DFT results

Calculations on mercury(II) orthoborate [R3̄c] with DD-r2SCANH with spin-orbit coupling yield a DD-r2SCANH minimum direct gap minus fundamental gap of 0.11 eV. With DD-r2SCANH with spin-orbit coupling, we obtain for Cu₃In₃Se₄Br₄ [P4̄] a DD-r2SCANH minimum direct gap minus fundamental gap of 0.00 eV. Calculations on lithium antimonate [C2/m] with DD-r2SCANH with spin-orbit coupling yield a DD-r2SCANH minimum direct gap minus fundamental gap of 0.11 eV. Calculations on BiGeAsO₆ [P312] with DD-r2SCANH with spin-orbit coupling yield a DD-r2SCANH minimum direct gap minus fundamental gap of 0.00 eV. Calculations on Y4SnGe3O14 [R-3m] with DD-r2SCANH with spin-orbit coupling yield a DD-r2SCANH minimum direct gap minus fundamental gap of 0.08 eV. With DD-r2SCANH with spin-orbit coupling, we obtain for Na₂Ca₃AgAs₃ [Amm2] a DD-r2SCANH minimum direct gap minus fundamental gap of 0.00 eV. Calculations on lithium zirconium nitride [P3̄m1] with DD-r2SCANH with spin-orbit coupling yield a DD-r2SCANH minimum direct gap minus fundamental gap of 0.75 eV. With DD-r2SCANH with spin-orbit coupling, we obtain for silver telluride [Cmcm] a DD-r2SCANH minimum direct gap minus fundamental gap of 0.01 eV. With DD-r2SCANH with spin-orbit coupling, we obtain for LuSbO₄ [P2/c] a DD-r2SCANH minimum direct gap minus fundamental gap of 0.06 eV. With DD-r2SCANH with spin-orbit coupling, we obtain for La2NBr3 [Ibam] a DD-r2SCANH minimum direct gap minus fundamental gap of 0.08 eV. Calculations on NaTl₂GaF₆ [Fm3̄m] with DD-r2SCANH with spin-orbit coupling yield a DD-r2SCANH minimum direct gap minus fundamental gap of 0.00 eV. With DD-r2SCANH with spin-orbit coupling, we obtain for Cs₄HgP₂ [R3̄m] a DD-r2SCANH minimum direct gap minus fundamental gap of 0.30 eV. Calculations on cubic BaTiO3 [Pm-3m] with DD-r2SCANH with spin-orbit coupling yield a DD-r2SCANH minimum direct gap minus fundamental gap of 0.03 eV. Calculations on calcium metatantalate [P3̄1m] with DD-r2SCANH with spin-orbit coupling yield a DD-r2SCANH minimum direct gap minus fundamental gap of 0.02 eV. Calculations on barium hydride iodide [P4/nmm] with DD-r2SCANH with spin-orbit coupling yield a DD-r2SCANH minimum direct gap minus fundamental gap of 0.00 eV. With DD-r2SCANH with spin-orbit coupling, we obtain for RbBr₅ [P6₃/mmc] a DD-r2SCANH minimum direct gap minus fundamental gap of 0.00 eV. With DD-r2SCANH with spin-orbit coupling, we obtain for CaMg₂SbN [P4/mmm] a DD-r2SCANH minimum direct gap minus fundamental gap of 0.00 eV. With DD-r2SCANH with spin-orbit coupling, we obtain for AgTaO3 [R-3c] a DD-r2SCANH minimum direct gap minus fundamental gap of 0.02 eV. Calculations on Ca3Sc2Ti3O12 [Ia-3d] with DD-r2SCANH yield a DD-r2SCANH minimum direct gap minus fundamental gap of 0.00 eV. Calculations on ordered Zr₀.₇₅Ti₀.₂₅O₂ [Fmm2] with DD-r2SCANH with spin-orbit coupling yield a DD-r2SCANH minimum direct gap minus fundamental gap of 0.09 eV. Calculations on ZnICl [Pna21] with DD-r2SCANH with spin-orbit coupling yield a DD-r2SCANH minimum direct gap minus fundamental gap of 0.00 eV. With DD-r2SCANH with spin-orbit coupling, we obtain for BaCa₂GeF₂ [P3̄m1] a DD-r2SCANH minimum direct gap minus fundamental gap of 0.00 eV. With DD-r2SCANH, we obtain for Li₂MgTiO₄ [I4̄m2] a DD-r2SCANH minimum direct gap minus fundamental gap of 0.05 eV. With DD-r2SCANH with spin-orbit coupling, we obtain for CsNbMoO₆ [Ima2] a DD-r2SCANH minimum direct gap minus fundamental gap of 0.14 eV.